Simulation summary

With DFT-r2SCAN, we obtain for Mo substituting for Si at the (113) twin boundary in C54 TiSi2 (substituting for Si 1.8 Å from the boundary plane, one solute atom per 0.72 nm², with a the shortest axis and c the longest) (remark: not checked against measurements) a ΔE_seg from a substitutional site in bulk TiSi2 (negative = attractive) of -0.70 eV.

Calculations on Ga_Al near the Al2O3/Al0.25Ga0.75N(0001) interface (4.8 Å into the amorphous Al2O3 from interface 1, the Ga face, (0001), of Al0.25Ga0.75N against Al2O3, at a site bonded to 4 O) with DFT-HSE06 (remark: one site in one model; a metastable level; this method missed its lab check) yield an Et − Ev (-1/-2), Al0.25Ga0.75N of 3.39 eV, an E_CBM(Al0.25Ga0.75N) − ε(-1/-2) of 0.32 eV, an Et − Ev (-1/-2), a-Al2O3 of 4.00 eV and an Ec − E(-1/-2), amorphous Al2O3 of 1.44 eV.

Calculations on the Cl_O defect in a-In-Ga-Zn-O with a cation ratio of In:Ga:Zn = 3:1:1 (mean over sites) with HSE06 (relaxed in HSE06) (remark: a learned potential made the glass; not checked against measurements; a lower hop is often missed; one hop doesn't show how mobile it is) yield a minimum Cl jump barrier, charge state +1 of 1.76 eV.

Calculations on a C atom (in C5H7NiO2; bonded to O and 2 C; one of 2 alike) of the adsorbed product of the step Si-H* + Ni(acac)2 → Si-Ni(acac)* + Hacac on H-terminated Si(100)-(2×1) (one H per dimer atom) (coverage 0.85 per nm²) with HSE06 ΔSCF on r2SCAN+rVV10 geometries (remark: its lab check passed, but had no case like this; the product may have lower forms; less sure, as electrons probably drifted into a level that the hole pulls down) yield a C 1s binding energy (referenced to the vacuum level of the adsorbate-free surface, calibrated to one measured line) of 291.06 eV.